ordered InP0.6As0.4 [R3m] by GFN1-xTB (tight binding) => incompressibility 61 GPa
Sr2RuTaO6 [P4/mmm], +1.5% uniaxial strain along [110] by DFT (PBEsol) => a-axis lattice constant 3.990 Å, unit-cell edge length c 7.885 Å, density 7.321 g cm⁻³, average nearest-neighbour interatomic distance 2.109 Å, minimum first-shell coordination distance d_min of Sr 2.656 Å, largest Sr–ligand distance in the first coordination shell 2.962 Å
GdCuSn [P63mc], ε_[1-100] = -1%, uniaxial by DFT (PBE) => volume per atom 22 Å^3/atom
InSbNAs [P3m1] by r2SCAN meta-GGA (remark: doubtful: so small a gap may close between the k-points) => calculated band-gap energy 0.1 eV